MoOBr3(a) → MoBr3(a) + O(a) on the Mo(111) facet; harmonic transition-state theory on rev-vdW-DF2 (remark: this method missed its lab check on barriers; only an estimate, as no saddle converged; further bonds break past the saddle); log₁₀ of the forward rate constant kf (s⁻¹) at 200 °C 11.7; log₁₀ of the forward rate constant kf (s⁻¹) at 300 °C 11.8; log₁₀ of the forward rate constant kf (s⁻¹) at 400 °C 11.9; common logarithm of the rate constant of the back reaction in s⁻¹ per site, at 300 °C and unit coverages -2.8
one Co atom on substrate-free graphene with a complex of one C vacancy and 3 N substitutionals on its rim sites; r2SCAN+rVV10 (remark: not checked against measurements; leaving the opening costs more); energy barrier for passing through the monolayer from the landing site 1.64 eV
180° ferroelectric domain wall parallel to (010) in the polar orthorhombic (Pca2_1) phase of HfO2, +2% biaxial strain across the polar axis, wall with polar layers in register and the tetragonal pattern reversed (locally Pbca); HSE06 on r2SCAN+rVV10 geometries (remark: not checked against measurements); domain wall energy density 37.5 mJ/m²; rigid-wall hopping barrier for one step, O staying in its cation tetrahedron 610.7 mJ/m²
amorphous SiO2 with a methylated surface, used as a model of SiOCH, having 2.8 Si-CH3 and 1.4 OH per square nanometer, reaction C3H9Si* + H2O → C3H10OSi + H* at a full inhibitor layer of (dimethylamino)trimethylsilane (bound by SiMe3(NMe2) + H* → SiC3H9* + C2H7N; 0.7 per nm²), in-plane cell area 1.45 nm²; rev-vdW-DF2//r2SCAN+rVV10 (remark: r2SCAN+rVV10 missed its lab check on layers' densities and losses; one patch of a glass that a learned potential made; the slab may have a lower form); transition-state energy relative to the adsorbed state 1.35 eV; transition-state level, with the zero of energy at the separated reactants 1.06 eV; ΔE, separated reactants → adsorbed products -0.41 eV; reaction energy to the fully separated products, referenced to the separated reactants 0.47 eV; byproduct desorption energy, E_des 0.88 eV
bare TiN(100) against amorphous Al2O3 terminated by 7.2 OH per nm², initial uptake of bis(ethylbenzene)molybdenum after the inhibitor acetic acid (100 Pa; a layer with a one-molecule gap in each cell wherever it stays), precursor pressure of 10 Pa; transition-state theory on optB88-vdW//r2SCAN+rVV10 (no better than guessing on published processes) (remark: r2SCAN+rVV10 missed its lab check on sticking probabilities; first steps on ideal surfaces, not a film's selectivity; one patch of a glass that a learned potential made; the slab has a lower form; this approach missed its lab check on selectivity; uptake on Al2O3 is rough; uptake on TiN(100) is rough); log₁₀(r(TiN(100))/r(Al2O3)), T = 150 °C -10.8; log₁₀(r(TiN(100))/r(Al2O3)), T = 250 °C -9.1; log₁₀(r(TiN(100))/r(Al2O3)), T = 350 °C -7.9
initially bare α-Al2O3(0001) slab carrying 15.3 adsorbed HCl per nm², 1.37 nm² slab cell; HSE06//r2SCAN+rVV10 (remark: a rebuilt layer, which a real surface needn't reach); E_VBM − E_vac for the upper half of the slab -8.51 eV; LUMO energy of the top half of the slab with respect to the vacuum level -2.71 eV
clean (2 × 1) Si(001) surface, band of the symmetric Si-H stretch of SiH2 bonded to two Ge (one mode per cell) at the reacting site after the step SiH2(g) → SiH2* (at neighbouring atoms of two dimers in one row (bare Ge and bare Ge)), 2.4 nm² per periodic cell; GGA-PBEsol (remark: the product may have lower forms); harmonic wavenumber 2077 1/cm
isolated Zn atom on defective free-standing ML 1T-PtSe2 (one V_Se, upper Se sublayer); RPBE on r2SCAN+rVV10 geometries (remark: the same calculation in r2SCAN+rVV10 missed its lab check); binding energy at the global-minimum site with respect to the free atom, positive if bound 0.64 eV; saddle-point energy for passing through, measured from the free-atom limit 0.55 eV; energy of the most strongly bound site measured from the adatom state on the pristine sheet -1.11 eV; transition-state energy for passing through the sheet, relative to an adatom on the pristine sheet 0.08 eV
interstitial C near the interface of SiO2 on the polar faces of 4H-SiC, SiO2/4H-SiC interface #2 (C-face, (000-1)), 0.9 Å on the amorphous SiO2 side, neighbours 2 O + 1 Si for q = +1 and 2 O + 2 Si for q = -2; HSE (remark: one site in one model; one charge is only metastable; includes a wider rearrangement of the stack; the defect moves or rebonds away from this site; its depth differs with its charge; this method missed its lab check); ε(0/-1) − E_VBM, 4H-SiC 3.39 eV; 0/-1 transition level below the CBM of 4H-SiC -0.26 eV; defect level (0/-1) above EV of a-SiO2 5.70 eV; Ec − E(0/-1), amorphous SiO2 1.77 eV
reaction Mo((CH3)3CN)2(N(CH3)2)(NH)* → Mo((CH3)3CN)2(N(CH3)2)* + NH* on Mo/N-terminated β-Mo2N(001); optB88-vdW//rev-vdW-DF2 (remark: this method puts whole depositions too far uphill; the program warned about an electronic state); reaction energy with each species adsorbed separately 0.05 eV
unsupported 8-cation-layer (001) slab cleaved from ferroelectric o-ZrO2 (Pca21), c as the polar axis, unpassivated, surface polarity assigned as cleaved; r2SCAN+rVV10 (remark: not checked against measurements; the film left that phase as it relaxed, and what it became depends on the search); mean Bader charge of the cations in cation layer 1 from the face the polarization points toward 2.60 e; mean Bader charge of the cations in cation layer 2 from the face the polarization points toward 2.67 e; mean Bader charge of the cations in cation layer 3 from the face the polarization points toward 2.67 e; mean Bader charge of the cations in cation layer 4 from the face the polarization points toward 2.68 e; mean Bader charge of the cations in cation layer 5 from the face the polarization points toward 2.67 e; mean Bader charge of the cations in cation layer 6 from the face the polarization points toward 2.67 e
aqueous species Mn(NH3)6³⁺, octahedrally coordinated, four unpaired electrons, S = 2; B3LYP-D4/C-PCM with 12 explicit outer waters; average Mn–NH3 bond length 2.131 Å; number of solute–outer water hydrogen bonds with the solute as donor 8; number of H-bonds accepted from outer-shell waters 0.00